DFT results

[r2SCAN+rVV10] (110)-cut slab of B1-GaN (Fm-3m) with 10 cationic layers and vacuum on both sides, 2×2 cell, with 3 H2O taken up on each face per 50 Å² cell (remark: not checked against measurements; the film's outer layers changed phase): mean bond distance from surface N to its 4 nearest-neighbor cations = 1.93 Å, avg. Bader charge of surface N (CN = 4) = -1.61 e, mean surface M–(μ_2-NH) distance = 1.87 Å, mean Bader charge of surface μ_2-NH = -1.10 e, mean surface M–(μ_3-NH) distance = 1.93 Å, mean Bader charge of surface μ_3-NH = -1.07 e